Simulation summary

15R-ZnS, -4.5% axial strain along [1-100] at fixed cross-section / PET-OMAD-S (machine-learned potential) / energy relative to the unstrained cell: 16.03 meV/atom / uniaxial stress, positive in tension: -5.975 GPa
Pb4As2ClBr [P2/m] / r2SCAN meta-GGA / density: 7.518 g/cm³ / mean distance to the nearest neighbour: 3.039 Å / lattice constant a: 7.540 Å / lattice constant b: 4.353 Å / lattice constant c: 7.779 Å / β of the conventional cell: 108.8 °
Pb2HgO2Cl2 [C2/m] / MACE-MPA-0 (machine-learned potential) / volume: 22.9 Å³ per atom
Fe2Si [P-3m1] / RPA@PBEsol (remark: doubtful: it includes the strain energy of another functional's geometry) / formation energy: -0.25 eV per atom; vs expt.: Fe2Si (phase not stated): formation enthalpy = -0.269 eV/atom
MnAlSi [I4/mmm] / RPA@r2SCAN / formation energy: -0.23 eV per atom
RbInMo2O8 [P-3m1] / HSE06 hybrid DFT / theoretical smallest direct gap: 5.848 eV
TaNb2Cr2Mo [Cmmm] / HSE06 hybrid DFT / volume: 15.3 Å³ per atom
Mo4Pd [Fmmm] / PET-OMat-S (machine-learned potential) / volume: 15.6 Å³ per atom
FrRbK2OBr2 [I4mm] / HSE06 hybrid DFT / theoretical band gap: 2.16 eV
Hf2Sn [P6_3/mmc] / DFT (PBEsol) / volume: 20.8 Å³ per atom
MnSnN2 [I-42d] / PET-OMat-S (machine-learned potential) (remark: not the ground state) / shear modulus (Hill average): 43.75 GPa / Young's modulus (Hill average): 117.5 GPa / elastic constant C11: 150.9 GPa / elastic constant C12: 106.5 GPa / elastic constant C13: 110.6 GPa / elastic constant C33: 168.8 GPa
Ti3Mo [Cmmm] / r2SCAN meta-GGA / volume: 16.4 Å³ per atom
ZrVLi [P4/nmm], at p = 2.5 GPa / HSE06 hybrid DFT / density of states within about 0.2 eV of the Fermi level: 0.591 states/eV per atom
Fe2Co3Ge [P-3m1] / PBEsol+SOC / density of states within about 0.2 eV of the Fermi level: 0.911 states/eV per atom / largest spin moment on one atom: 2.796 μB / largest orbital moment on one atom, in size: 0.066 μB
Pb3Sn2Se5 [R-3m] / DFT (PBEsol) / formation energy: -0.50 eV per atom
Rh3Zn2Sb [P-3m1], uniaxial strain ε = +3% along [11-20] / PET-OMat-S (machine-learned potential) / energy relative to the unstrained cell: 5.909 meV/atom / uniaxial stress, positive in tension: 4.404 GPa
Hf2SnS4Se2 [Cm] / r2SCAN+D3(BJ) / formation energy: -1.33 eV per atom
BeCdSe2 [Cm], at p = 1.5 GPa / r2SCAN meta-GGA / theoretical band gap: 2.09 eV
KBeP [P-6m2] / r2SCAN meta-GGA / lattice constant a: 3.735 Å / lattice constant c: 5.162 Å / density: 2.106 g/cm³ / mean distance to the nearest neighbour: 2.559 Å
InSiCN [P3m1] / r2SCAN meta-GGA / hole mass (harmonic mean over directions): 0.540 m_e
NaLiTa2S4 [P-3m1], -1.5% biaxial strain parallel to (0001), zero out-of-plane strain / SCAN / theoretical band gap: 0.82 eV
SrNbO3 [Imma] / PBEsol+DMFT / largest lasting moment of a d shell in the paramagnet: 0.154 μB / largest instantaneous moment of a d shell: 1.495 μB / mass enhancement of the quasiparticles: 1.218
Ca3PdAs4 [Immm] / DFT (PBEsol) / shear modulus (Hill average): 25.87 GPa / Young's modulus (Hill average): 67.60 GPa / Poisson's ratio (Hill average): 0.306 / longitudinal speed of sound in a polycrystal: 4.466 km/s / transverse speed of sound in a polycrystal: 2.359 km/s / elastic Debye temperature: 274.1 K
Cd3Hg2SSe4 [R3m] / r2SCAN meta-GGA (remark: doubtful: the gap is so narrow that the bands may be crossed or inverted) / theoretical band gap: 0.11 eV